{"compound": "amorphous oxide of In and Zn in the atomic ratio 1:5", "system": "O atom (bonded to 1 In and 3 Zn; 2.94 Å from the defect) at an O vacancy (charge +2; the missing O was bonded to 1 In and 3 Zn; nearest metals Zn at 1.7 Å, Zn at 1.9 Å, Zn at 2.5 Å, In at 2.7 Å and Zn at 3.3 Å)", "method": "HSE06 on r²SCAN geometries", "remark": "such values missed their lab check; a learned potential made the glass; includes a lasting rearrangement of the glass", "quadrupole coupling C_Q of ¹⁷O [MHz]": 2.63}
{"compound": "TaN", "space_group": "Fm-3m", "system": "free-standing 0.42 nm diameter [110] nanowire, 4 atoms per repeat, as Ta2N2, 300 K, current along the wire", "method": "r²SCAN", "remark": "not checked against measurements; magnetic here, unlike the bulk, perhaps spuriously; another spin state competes; another spin state is nearly tied, and may conduct very differently", "ballistic conductance [G₀]": 2.00, "ballistic conductance per cross-sectional area [×10¹⁵ S/m²]": 1.13, "ratio to the bulk's ballistic conductance per area": 0.686, "ratio to the bulk's conductivity (at the same constant relaxation time)": 0.519, "share of the ballistic conductance in the majority spin channel [%]": 75}
{"compound": "hydroxylated monoclinic HfO2(-111), with 2.3 terminal OH and 2.3 bridging OH per nm²", "system": "reaction O-H* + V(NMe2)4 → O-V(NMe2)3* + HNMe2 (first ligand exchange), 1.31 nm² cell", "method": "ωB97M-V//r²SCAN+rVV10", "remark": "not checked against measurements", "adsorption energy before reaction (negative if bound) [eV]": -1.48, "reaction energy (from the separated reactants to the separated products) [eV]": -1.55, "reaction energy (from the separated reactants to the separated products, at the best site found) [eV]": -2.80, "reaction energy (from the separated reactants to the adsorbed products, before desorption) [eV]": -2.22, "desorption energy of the gaseous product [eV]": 0.67}
{"compound": "InP", "system": "Ge_P, charge 0, spin 1/2, about C1 symmetry, nucleus: Ge with 4 In at 2.57 to 2.70 Å, part of the defect and with the most spin", "method": "DD-PBE0 on HSE06 geometries", "remark": "sensitive to the k-mesh", "net spin on the atom (in its Voronoi cell) [electrons]": 0.267}
{"compound": "amorphous oxide of In and Ga in the atomic ratio 1:1", "system": "O atom (bonded to 2 In and 1 Ga; 3.66 Å from the defect) at an O vacancy (charge +2; the missing O was bonded to 1 In and 2 Ga; nearest metals Ga at 2.2 Å, Ga at 2.3 Å, In at 2.5 Å, Ga at 2.8 Å and Ga at 3.6 Å)", "method": "LAK on r²SCAN geometries", "remark": "such values missed their lab check; a learned potential made the glass", "quadrupole coupling C_Q of ¹⁷O [MHz]": 4.43}
{"compound": "Co", "space_group": "P6₃/mmc", "system": "[0001] tensile test at a constant confining pressure of 8 GPa, other stresses relaxed, stress and strain measured from the hydrostatically compressed state", "method": "PBEsol", "remark": "past the first instability in PBEsol", "magnetic moment (per 2-atom cell, at 27.5% tensile strain) [μB]": 3.45, "magnetic moment (per 2-atom cell, at 30% tensile strain) [μB]": 3.47, "magnetic moment (per 2-atom cell, at 32.5% tensile strain) [μB]": 3.48, "magnetic moment (per 2-atom cell, at 35% tensile strain) [μB]": 3.49, "magnetic moment (per 2-atom cell, at 37.5% tensile strain) [μB]": 3.5}
{"compound": "the reaction NbBr5* → NbBr4* + Br* on Si-terminated NbSi2(10-12) precovered with 6.5 CH3 per nm²", "system": "1.53 nm² cell", "method": "r²SCAN+rVV10//rev-vdW-DF2", "remark": "the same calculation in rev-vdW-DF2 missed its lab check on clean surfaces' barriers; the surface itself rearranges; includes a transfer of charge that depends on the cell, and is probably overstated; it may split as it lands; the barrier may be far too high, as the path may not begin at the reactant's lowest pose; the layer rearranges into a higher form than its reference, and a lower one may exist; may include a further rebuilding of the surface; only an estimate, as no saddle converged", "activation barrier from the adsorbed reactant [eV]": 0.93}
{"compound": "Ga_Mo in free-standing monolayer 2H-MoSe₂", "method": "HSE06", "remark": "a charge is only barely stable; such values missed their lab check", "transition level above valence band (+1/0) [eV]": 0.02, "transition level below conduction band (+1/0) [eV]": 1.95, "transition level relative to the vacuum level (+1/0) [eV]": -5.70, "transition level above valence band (-1/-2) [eV]": 1.90, "transition level below conduction band (-1/-2) [eV]": 0.08, "transition level relative to the vacuum level (-1/-2) [eV]": -3.83}
{"compound": "F transfer to the surface (SiF₄* → SiF₃* + F*) on the Si-terminated TaSi₂(10-12) slab with a preadsorbed Cl layer of 3.9 atoms nm⁻²", "system": "supercell area of 1.53 nm²", "method": "RPBE//rev-vdW-DF2", "activation barrier from the adsorbed reactant [eV]": 0.91, "reverse activation barrier from the separately adsorbed products [eV]": 0.88, "energy of the transition state relative to the gas-phase reactant [eV]": 1.00, "energy of the transition state less that on the clean surface, both relative to the gas [eV]": -0.06}
{"compound": "a single Al adatom on graphene under 1.5% of biaxial tension", "method": "rev-vdW-DF2", "remark": "the same calculation in r2SCAN+rVV10 missed its lab check on barriers", "hopping diffusion barrier in the easiest direction [eV]": 0.095}
{"compound": "gaseous SbEtCl2", "system": "name: dichloro(ethyl)antimony", "method": "G0W0@ωB97X-D3(BJ)//ωB97X-D3(BJ)", "remark": "not checked against measurements", "binding energy of occupied level 2 (counted from the highest, with levels of like energy grouped) [eV]": 11.4, "binding energy of occupied level 3 (counted from the highest, with levels of like energy grouped) [eV]": 11.6, "binding energy of occupied level 4 (counted from the highest, with levels of like energy grouped) [eV]": 12.2, "binding energy of occupied level 5 (counted from the highest, with levels of like energy grouped) [eV]": 12.6, "binding energy of occupied level 6 (counted from the highest, with levels of like energy grouped) [eV]": 13.0, "binding energy of occupied level 7 (counted from the highest, with levels of like energy grouped) [eV]": 13.5}
{"compound": "hydrogenated a-SiCN containing 21 atom % H (Si₄₆N₃₂C₂₆H₂₈ supercell)", "system": "reaction Si-H + H2 → Si-H + H2 of one molecule with one Si-H bond, scissile bond 1.47 Å, one site picked for a low-lying TS, Si reaction center bound to 1 H, 2 N and 1 C, departing H bound to 1 Si", "method": "PBE0-D3(BJ) on r²SCAN+rVV10 geometries", "remark": "the same calculation in r2SCAN+rVV10 missed its lab check on reaction energies; the glass is a bond-switching model; this glass's gap and easiest reactions may be those of defects; an exchange, so it measures only a rearrangement of the glass", "reaction energy (from the free gas and the empty glass, with the by-product removed to the gas, negative if favourable) [eV]": 0.00}
{"compound": "alpha-quartz SiO2", "space_group": "P3221", "system": "C on Si's site next to interstitial Li, charge 0, spin 1/2, about C1 symmetry, nucleus: Li with 4 O at 1.70 to 2.26 Å, part of the defect, 2.87 Å from the atom with the most spin", "method": "HSE06", "principal ⁷Li hyperfine value (smallest in size) [MHz]": 5.91, "principal ⁷Li hyperfine value (middle in size) [MHz]": 6.27, "principal ⁷Li hyperfine value (largest in size) [MHz]": 9.32}
{"compound": "3C-SiC", "space_group": "F-43m", "system": "Al_Si-B_C associate, 3C polytype, charge -1, spin 1/2, about C3v symmetry, nucleus: C with 3 Si at 1.85 to 1.86 Å and 1 Al at 1.96 Å, 3.29 Å from the atom with the most spin, mean of 3 alike", "method": "HSE06", "principal ¹³C hyperfine value (smallest in size) [MHz]": 8.06, "principal ¹³C hyperfine value (middle in size) [MHz]": 8.18, "principal ¹³C hyperfine value (largest in size) [MHz]": 20.1, "core-polarization part of the isotropic ¹³C hyperfine coupling [MHz]": -3.97}
{"compound": "H-saturated Si(001)-(2×1) surface", "system": "neutral Ga atom on Si's site, cell area 2.36 nm²", "method": "HSE06-D3(BJ)//r²SCAN+rVV10", "remark": "its k-points omit Γ, so the gap may be too wide", "calculated gap of the thin slab with its surface states (with Ga in the top atomic layer, without that site's H) [eV]": 1.74, "highest occupied level of the slab (with Ga in the top atomic layer, without that site's H, relative to vacuum) [eV]": -5.16, "lowest unoccupied level of the slab (with Ga in the top atomic layer, without that site's H, relative to vacuum) [eV]": -3.43}
{"compound": "*CH₃CH(CH₃)CH₃ → *CH₃CH(CH₂)CH₃ + *H on the Al/Ru-terminated RuAl(110) facet", "method": "r²SCAN+rVV10//rev-vdW-DF2", "remark": "the same calculation in rev-vdW-DF2 missed its lab check; the slab's lower magnetic state isn't used", "activation barrier from the adsorbed reactant [eV]": 0.63, "energy of the transition state relative to the gas-phase reactant [eV]": -0.02}
{"compound": "bixbyite In2O3", "space_group": "Ia-3", "system": "Mo on In's site next to interstitial F, charge +1, spin 1/2, on the In site with 6 O at a mean 2.19 Å, about C1 symmetry, nucleus: In with 6 O at 2.17 to 2.31 Å, 3.75 Å from the atom with the most spin", "method": "r²SCAN on HSE06 geometries", "remark": "the isotropic part lacks core polarization", "isotropic ¹¹⁵In hyperfine coupling a [MHz]": 79.0, "axial ¹¹⁵In hyperfine coupling b (A∥ = a + 2b) [MHz]": 3.20}
{"compound": "argutite (GeO₂)", "system": "Al_Ge-Ga_Ge associate, charge 0, spin 1, about Cs symmetry, nucleus: Ge with 6 O at 1.83 to 1.95 Å, 1.95 Å from the atom with the most spin", "method": "HSE06", "remark": "the isotropic part lacks core polarization", "isotropic ⁷³Ge hyperfine coupling a [MHz]": 4.38, "axial ⁷³Ge hyperfine coupling b (A∥ = a + 2b) [MHz]": 0.15}
{"compound": "a-InGaZnO₄ functionalized with OH at 6.9 groups/nm²", "system": "surface Ga atom (bonded to 4 O, and to O of the adsorbate; 2.3 Å below the adsorbate-free surface's top heavy atom) beside the adsorbed product of the step O-SnMe(NMe2)2* + H2O → O-SnMe(NMe2)(OH)* + HNMe2 (earlier: SnMe(NMe2)3 binds at O-H and loses NMe2 as HNMe2), coverage = 0.86/nm2", "method": "PBEsol ΔSCF on r²SCAN+rVV10 geometries", "remark": "its lab check passed, but had no case like this; one small patch, and a learned potential made the glass; the surface is metastable, as it has a lower form; its calibration, in a metal, may not carry over; the product may have lower forms", "core-level Ga 2p3/2 binding energy (from the vacuum level of the adsorbate-free surface, calibrated to one measured line) [eV]": 1121.98}
{"compound": "amorphous oxide with a metal composition of In:Ga:Zn = 2:1:2", "system": "O atom (bonded to 2 In and 1 Zn; 3.33 Å from the defect) at two interstitial H from a split H2 (charge 0; as one H on metal and a hydroxyl; the metals nearest to either H are Zn at 1.6 Å, In at 2.7 Å, In at 2.8 Å, Zn at 2.8 Å and In at 3.1 Å)", "method": "r²SCAN", "remark": "such values missed their lab check; a learned potential made the glass", "quadrupole coupling C_Q of ¹⁷O [MHz]": 5.85, "field-gradient asymmetry η": 0.68}
{"compound": "the gas-phase protolysis Ta(NH2)Br4 + NH3 → Ta(NH2)2Br3 + HBr", "method": "r²SCAN-D4//ωB97X-D3(BJ)", "remark": "the same calculation in ωB97M-V missed its lab check on activation energies", "transition-state enthalpy at 298 K (relative to the separated reactants, singlet path, step 2 of 2) [kJ/mol]": 14.0}
{"compound": "[Te(C₄H₂O₆)(OH)₄]2- in aqueous media", "system": "octahedral, singlet, ligand bound by 2 alcohol O; ligand, in any protonation state: L-tartrate", "method": "ωB97M-V/SMD//B3LYP-D4 with 12 explicit outer waters", "total intrinsic atomic orbital charge on the outer waters [e]": -0.48}
{"compound": "NbAs", "space_group": "I4₁md", "system": "freestanding NW (wire axis ∥ [100], D = 1.65 nm), 42 atoms/cell, cell formula Nb₂₁As₂₁, 300 K, I ∥ wire axis", "method": "PBEsol on rescaled r²SCAN geometries", "remark": "not checked against measurements; partly reconstructed from the ideal cut; its moments gain little, and may vanish with more k-points", "ballistic conductance [G₀]": 7.24, "ballistic conductance per cross-sectional area [×10¹⁵ S/m²]": 0.266, "ratio to the bulk's ballistic conductance per area": 4.89, "ratio to the bulk's conductivity (at the same constant relaxation time)": 1.54, "share of the ballistic conductance in the majority spin channel [%]": 48}
{"compound": "first intermediate in the aqueous cleavage of the Hf-O bond of Hf(OH)3-OY(OH)2(H2O) (a cluster model of doped or mixed HfO2) by H2O2 (keeping its O-O bond)", "system": "3 further explicit waters, etchant at 1 mol/L, a path on which the metal first binds the new group; at this point: with the bond whole and a new group other than water on the metal", "method": "B3LYP-D4/C-PCM", "Hf-O distance (bond to the leaving group) [Å]": 2.181}